DFT results

Compound & System & Method & Remark & Result \\
\hline
CO adsorbed on Ni/Si-terminated NiSi(111) precovered with 8.6 CO per nm² & 1.16 nm² cell & rev-vdW-DF2 & the layer rearranges into a higher form than its reference, and a lower one may exist & shortest C-Si distance (adsorbate C, surface Si) 1.96 Å; intramolecular C–O bond length of the adsorbed species 1.19 Å \\
adsorbed CH$_3$ on the Si-terminated tetragonal-phase WSi$_2$(112) slab with a preadsorbed CH coverage of 4.8 nm⁻² & in-plane cell area 1.24 nm² & rev-vdW-DF2 & the surface itself rearranges & shortest C-Si distance (adsorbate C, surface Si) 1.90 Å; intramolecular C–H bond length of the adsorbed species 1.10 Å \\
CHCHCHCHCH on the mixed cobalt/silicon-terminated CoSi$_2$ (110) surface & - & rev-vdW-DF2 & - & shortest C-Si distance (adsorbate C, surface Si) 1.83 Å; shortest C-Co distance (adsorbate C, surface Co) 2.04 Å; largest C-C bond length inside the adsorbate 1.44 Å \\
cyclo[CCHCHCHCHCH] adsorbed on Si-terminated Mo3Si(110) precovered with 17.7 Si per nm² & in-plane cell area 1.35 nm² & rev-vdW-DF2 & the surface itself rearranges; the search may have missed a lower arrangement of the layer & shortest C-Si distance (adsorbate C, surface Si) 1.87 Å; largest C-C bond length inside the adsorbate 1.41 Å \\
CH3NC adsorbed on Ni-terminated δ-Ni2Si(100) (axes b < a < c) precovered with 15.3 Si per nm² & 1.05 nm² cell & rev-vdW-DF2 & - & shortest C-Si distance (adsorbate C, surface Si) 1.86 Å; shortest N-Si distance (adsorbate N, surface Si) 1.86 Å; longest C-N bond length in the adsorbate 1.47 Å; intramolecular C–H bond length of the adsorbed species 1.10 Å \\
cyclo[C(CHCH3)CHCHCHCH] adsorbed on Si-terminated NiSi2(111) precovered with 15.6 Si per nm² & in-plane cell area 1.15 nm² & rev-vdW-DF2 & the surface itself rearranges; the layer rearranges into a lower form than its reference & shortest C-Si distance (adsorbate C, surface Si) 1.96 Å; largest C-C bond length inside the adsorbate 1.53 Å \\
CH$_3$ adsorbed on Si-terminated NbSi$_2$(10$\bar{1}$2) precovered with 9.8 C per nm² & in-plane cell area 1.53 nm² & rev-vdW-DF2 & the surface itself rearranges; the layer rearranges into a lower form than its reference; the layer has a lower arrangement that the search missed; the search may have missed a lower arrangement of the layer; may include a further rebuilding of the surface; the layer is metastable & shortest C-Si distance (adsorbate C, surface Si) 1.88 Å; intramolecular C–H bond length of the adsorbed species 1.10 Å \\